{"formula": "V5CrPd2", "sg": "P-4m2, No. 115", "xc": "rev-vdW-DF2", "remark": "doubtful", "enthalpy of formation [eV atom⁻¹]": -0.08}
{"formula": "1T-CrTe2", "sg": "P-3m1", "case": "sheet, 1 layer", "xc": "MACE-MPA-0 (machine-learned potential)", "remark": "doubtful: it includes the strain energy of another functional's geometry", "enthalpy of formation [eV atom⁻¹]": -0.20}
{"formula": "Ba4IrCuZn2", "sg": "P-6m2, No. 187", "xc": "vdW-DF-C09", "remark": "doubtful: it includes the strain energy of another functional's geometry", "enthalpy of formation [eV atom⁻¹]": -0.09}
{"formula": "CaMgYZn", "sg": "F-43m, No. 216", "xc": "r²SCAN+SOC", "enthalpy of formation [eV atom⁻¹]": -0.15}
{"formula": "Ti3Zn3N", "sg": "Fd-3m, No. 227", "xc": "LDA", "remark": "doubtful: it includes the strain energy of another functional's geometry", "enthalpy of formation [eV atom⁻¹]": -0.87}
{"formula": "BaIrPtGa2", "sg": "P4/nmm", "xc": "r²SCAN", "enthalpy of formation [eV atom⁻¹]": -0.73}
{"formula": "B2NP", "sg": "P-4m2, No. 115", "xc": "r²SCAN", "enthalpy of formation [eV atom⁻¹]": -0.41}
{"formula": "Fe2MnGeN", "sg": "I4/mcm, No. 140", "xc": "r²SCAN", "remark": "doubtful: it includes the strain energy of another functional's geometry", "enthalpy of formation [eV atom⁻¹]": 0.04}
{"formula": "Y2Sc4InGaC2", "sg": "I4/mmm, No. 139", "xc": "r²SCAN", "enthalpy of formation [eV atom⁻¹]": -0.77}
{"formula": "CuInGa3", "sg": "P2_1/m, No. 11", "xc": "MS1", "remark": "doubtful: it includes the strain energy of another functional's geometry", "enthalpy of formation [eV atom⁻¹]": -0.03}
{"formula": "NaReF6", "sg": "Fm-3m, No. 225", "xc": "PBEsol", "enthalpy of formation [eV atom⁻¹]": -2.35}
{"formula": "Co4NiCu2", "sg": "R3m, No. 160", "xc": "WC", "remark": "doubtful: it includes the strain energy of another functional's geometry", "enthalpy of formation [eV atom⁻¹]": 0.08}
{"formula": "CsKPt2O4", "sg": "Amm2", "xc": "optPBE-vdW", "remark": "doubtful: it includes the strain energy of another functional's geometry", "enthalpy of formation [eV atom⁻¹]": -1.08}
{"formula": "Mg6IrPd2", "sg": "P-3m1, No. 164", "xc": "r²SCAN", "enthalpy of formation [eV atom⁻¹]": -0.41}
{"formula": "AgHg2InSe3S", "sg": "Cm, No. 8", "xc": "r²SCAN", "enthalpy of formation [eV atom⁻¹]": -0.38}
{"formula": "Sr3Cu2AgZn3", "sg": "P-62c, No. 190", "xc": "r²SCAN", "enthalpy of formation [eV atom⁻¹]": -0.10}
{"formula": "Pd2Ag7", "sg": "P-31m, No. 162", "xc": "LDA", "remark": "doubtful: it includes the strain energy of another functional's geometry", "enthalpy of formation [eV atom⁻¹]": 0.00}
{"formula": "Co7RhZn4B4", "sg": "P1, No. 1", "xc": "r²SCAN", "enthalpy of formation [eV atom⁻¹]": -0.10}
{"formula": "Cr4N", "sg": "Fdd2, No. 43", "xc": "PBEsol", "enthalpy of formation [eV atom⁻¹]": -0.22}
{"formula": "ZrTaRu", "sg": "I4mm, No. 107", "xc": "r²SCAN+SOC", "remark": "doubtful: it includes the strain energy of another functional's geometry", "enthalpy of formation [eV atom⁻¹]": -0.41}
{"formula": "Ti3Ir2CoIn2Al", "sg": "Amm2, No. 38", "xc": "PBEsol", "enthalpy of formation [eV atom⁻¹]": -0.57}
{"formula": "MgPb7SeS7", "sg": "Cm", "xc": "PET-OMAD-S (machine-learned potential)", "enthalpy of formation [eV atom⁻¹]": -0.64}
{"formula": "Rb3KNa2Li2Te4", "sg": "Fmm2, No. 42", "xc": "HSE06", "enthalpy of formation [eV atom⁻¹]": -1.14}
{"formula": "CoPt4Ni4", "sg": "I4/mmm", "xc": "MACE-MPA-0 (machine-learned potential)", "enthalpy of formation [eV atom⁻¹]": -0.04}